Computed values

[r2SCAN] tantalum niobium oxide TaNb₂O₆ [P4₂/mnm]: Fermi-level density of states = 0.24 per eV per atom
[r2SCAN] niobium cobalt boride Nb₂Co₃B₂ [C2/m]: Fermi-level density of states = 0.57 per eV per atom
[r2SCAN+rVV10] barium tin antimonide BaSn₂Sb₂ [I4/mmm]: Fermi-level density of states = 0.50 per eV per atom
[r2SCAN+rVV10] C₉H₁₃EuN₄O₉ [P1̄]: Fermi-level density of states = 0.15 per eV per atom
[r2SCAN] platinum nickel germanide Pt₂NiGe [Fmmm]: Fermi-level density of states = 0.25 per eV per atom
[r2SCAN+rVV10] Sr5Au2N2 [C2/m]: Fermi-level density of states = 0.30 per eV per atom
[r2SCAN] Y-Au-Zn compound YAu₂Zn [Fm3̄m]: Fermi-level density of states = 0.47 per eV per atom
[r2SCAN] Ir-Pd-Zn-In compound IrPdZnIn [F4̄3m]: Fermi-level density of states = 0.42 per eV per atom
[r2SCAN] yttrium cobalt antimonide Y₁₂Co₆Sb [Im3̄]: Fermi-level density of states = 0.52 per eV per atom
[r2SCAN] Ti5P3 [Pnma]: Fermi-level density of states = 0.56 per eV per atom
[r2SCAN+rVV10] Ba-Rh-Bi compound Ba₃Rh₂Bi₄ [C2/m]: Fermi-level density of states = 0.45 per eV per atom
[r2SCAN] Y-Ru-Ga compound Y₂Ru₅Ga₉ [I4/mmm]: Fermi-level density of states = 0.18 per eV per atom
[r2SCAN] Ti₆O₂N [Pnnm]: Fermi-level density of states = 0.45 per eV per atom
[r2SCAN] Ti₄CNS₂ [P3̄m1]: Fermi-level density of states = 0.42 per eV per atom
[r2SCAN] lanthanum iridium oxide La₆Ir₃O [Cmc2₁]: Fermi-level density of states = 0.67 per eV per atom
[r2SCAN] SrAg2In4 [Pnma]: Fermi-level density of states = 0.31 per eV per atom
[r2SCAN] Sr₂N₂F [C2/c]: Fermi-level density of states = 0.11 per eV per atom
[r2SCAN] Sc₄NTe₃ [Cmmm]: Fermi-level density of states = 0.59 per eV per atom
[r2SCAN] W2Fe3Ir4 [C2/m]: Fermi-level density of states = 0.64 per eV per atom
[r2SCAN] Mo3Rh5 [Amm2]: Fermi-level density of states = 0.82 per eV per atom
[r2SCAN] scandium gold sulfide Sc₄AuS₂ [Cmcm]: Fermi-level density of states = 0.43 per eV per atom
[r2SCAN] Y-Co-Ni compound Y₂CoNi [Amm2]: Fermi-level density of states = 0.61 per eV per atom
[r2SCAN] Sc-Mg-Ga compound ScMgGa₃ [Cmcm]: Fermi-level density of states = 0.26 per eV per atom
[r2SCAN] hafnium nickel palladium phosphide Hf₃Ni₂Pd₂P₄ [Pm]: Fermi-level density of states = 0.14 per eV per atom
[r2SCAN] Sr₁₀Si₆F [I4̄2m]: Fermi-level density of states = 0.40 per eV per atom
[r2SCAN] calcium platinum zinc silicide CaPtZn₂Si [Imm2]: Fermi-level density of states = 0.42 per eV per atom
[r2SCAN] Mg-Zr-Zn compound MgZrZn₂ [P4/mmm]: Fermi-level density of states = 0.38 per eV per atom
[r2SCAN] Zr2Nb3Si4 [P21/c]: Fermi-level density of states = 0.32 per eV per atom
[r2SCAN] HfIrGa2 [Cmcm]: Fermi-level density of states = 0.34 per eV per atom
[r2SCAN] Nb-Mo-Pt compound Nb₆Mo₅Pt [Immm]: Fermi-level density of states = 0.47 per eV per atom
[r2SCAN+rVV10] potassium cerium sulfide KCe₂S₄ [Pnma]: Fermi-level density of states = 1.55 per eV per atom
[r2SCAN] Pd3Pt4Ge [I4/mmm]: Fermi-level density of states = 1.14 per eV per atom